Ni7Cu2Be3Si2 [R-3m, #166] / DFT (PBEsol) / resistivity at 300 K of a square wire 8 nm wide 21.2 μΩ cm
dimolybdenum nitride [P63/mmc, #194] / DFT (PBEsol) / resistivity at 300 K of a square wire 8 nm wide 29.7 μΩ cm
Hf2SiAsTe2 [P-4m2, #115] / DFT (PBEsol) / resistivity at 300 K of a square wire 8 nm wide 27.0 μΩ cm
KPt2 [Fd-3m, #227] / DFT (PBEsol) / resistivity at 300 K of a square wire 8 nm wide 33.1 μΩ cm